First-principles data

crystal & theory & shortest N–Ir bond length between adsorbate and surface [Å] & shortest Si–Ir bond length between adsorbate and surface [Å] & C-N bond length of the adsorbed species [Å] & C–C bond distance in the adsorbate [Å] & C-Si bond length of the adsorbed species [Å] \\
\hline
SiC(CH3)(NCH3)2 adsorbed on Ir(111) & rev-vdW-DF2 & 2.13 & 2.25 & 1.47 & 1.51 & 1.98 \\